With r2SCAN+rVV10 shifted to the HSE06 gap, we obtain for Cs6HCl3F2 (C2/m) a threshold energy for direct absorption of 1 per micrometer of 4.85 eV, a theoretical absorption threshold measured from the band-gap energy of 0.17 eV, a threshold energy for direct absorption of 10 per micrometer of 5.36 eV, an optical absorption coefficient for vertical transitions at a wavelength of 589 nm of 0.00 per μm and a photovoltaic efficiency limit of a 0.5 μm film from direct optical transitions of 0.0 %.